Calculated properties

Nb11W in Immm, uniaxial [010] strain of +1.5% by hybrid DFT (HSE06) → density of states within about 0.4 eV of the Fermi energy 1.108 states/eV per atom
Ge9Si2C in P3m1 by hybrid DFT (HSE06) → density of states within about 0.4 eV of the Fermi energy 0.052 states/eV per atom
Ni3Zn2PtCu9 in Cm by DFT (PBEsol) → density of states within about 0.4 eV of the Fermi energy 0.532 states/eV per atom
In2AlSb3 in Cmcm by DFT (r2SCAN) → density of states within about 0.4 eV of the Fermi energy 0.392 states/eV per atom